{"formula": "amorphous silicon scandium oxide (Si0.71Sc0.29O1.855)", "xc": "r²SCAN", "remark": "a learned potential made the glass", "formation energy [eV/atom]": -3.099}